First-principles data

[r²SCAN+D4] Cs2SrF4 (space group I4/mmm, tetragonal), under 2 GPa: average volume per atom = 22.6 Å^3/atom
[Stillinger-Weber (force field)] Hg8Se5Te3 (space group P3m1): average volume per atom = 30.1 Å^3/atom